When RuZnGe4 (I4/mcm) is calculated with r²SCAN, the formation energy from the elements is -0.05 eV atom⁻¹. When Ni3SiY4 (Pmm2, #25) is calculated with r²SCAN, the average volume per atom is 20.8 A^3/atom.